Simulation summary

Within r2SCAN, Cu5ScS4 (space group Pm) is found to have an ion-clamped dielectric constant (r²SCAN) of 10.15. monoclinic Al2Si2O5F4 (space group No. 8) was studied in r2SCAN, where its ion-clamped dielectric constant (r²SCAN) equals 2.17. BiMg2AlSe5 (space group P3m1) was studied in r2SCAN, where its ion-clamped dielectric constant (r²SCAN) equals 7.22. Within r2SCAN, monoclinic BaBOF3 (space group No. 9) is found to have an ion-clamped dielectric constant (r²SCAN) of 2.45. Within r2SCAN, tetragonal BaLa2S4 (space group No. 122) is found to have an ion-clamped dielectric constant (r²SCAN) of 6.51. hexagonal NaBeN (space group No. 194) was studied in r2SCAN, where its ion-clamped dielectric constant (r²SCAN) equals 4.22. hexagonal CaIn2P2 (space group No. 194) was studied in r2SCAN, where its ion-clamped dielectric constant (r²SCAN) equals 10.14. cubic Sr3PbTe4 (space group No. 221) was studied in r2SCAN, where its ion-clamped dielectric constant (r²SCAN) equals 8.58. rhombohedral HSiBO3 (space group No. 146) was studied in r2SCAN, where its ion-clamped dielectric constant (r²SCAN) equals 1.51. Within r2SCAN, orthorhombic TlPbBrCl2 (space group No. 63) is found to have an ion-clamped dielectric constant (r²SCAN) of 4.55. Within r2SCAN, tetragonal BaLuF5 (space group No. 123) is found to have an ion-clamped dielectric constant (r²SCAN) of 2.58. Within r2SCAN, orthorhombic Ta3O7F (space group No. 65) is found to have an ion-clamped dielectric constant (r²SCAN) of 5.19.